Simulation summary

| formula | symmetry | case | theory | remark | work function Φ [eV] |
|---|---|---|---|---|---|
| (010) MoTa2Zr2C5 surface | Imm2, #44 | 6.8 Å film | r2SCAN+rVV10 | - | 3.5 |
| (110) BiPdCa surface | F-43m, #216 | 11.8 Å film | HSE06 | - | 3.7 |
| (001) Bi4Pt2Rh surface | C2/m, #12 | 18.2 Å film | vdW-DF2 | - | 4.3 |
| (010) SnZnSc surface | Pnma, #62 | 8.6 Å film | HSE06 | - | 4.3 |
| (010) LuB2C surface | Pbam, #55 | 13.5 Å film | HISS | - | 3.7 |
| (110) SnAgMg surface | F-43m, #216 | 13.7 Å film | LDA | - | 4.5 |
| Zn3ZrSc | - | (010) thin film, about 13 Å thick (on the ordered crystal's own axes) | HSE06 | - | 3.1 |
| AlPt | - | (110) thin film, about 9 Å thick, with Ga for the outermost Al | optB88-vdW | - | 4.9 |
| RhNb | - | (101) thin film, about 11 Å thick, with Zr for the outermost Nb | PBEsol | - | 4.1 |
| Sc2Se | Pnma | (100) surface, 7.2 Å film | r2SCAN | - | 3.5 |
| (010) Ni3PtSi4 surface | P2_1/m, #11 | 6.8 Å film | HSE06 | - | 4.8 |
| (10-10) Au2Pd2Mo surface | P-3m1, #164 | 4.8 Å film | HSE06 | doubtful | 4.8 |
| (100) InBaP surface | P4/nmm, #129 | 11.3 Å film | PBEsol | - | 3.3 |
| (100) In3TiZr4 surface | I4/mmm, #139 | 4.3 Å film | PBEsol | - | 3.8 |
| NiCu2Al | I-4m2 | (100) surface, 5.4 Å film | WC | - | 4.6 |
| (11-20) NiRh3Ru4 surface | P-6m2, #187 | 6.7 Å film | PBEsol | - | 4.6 |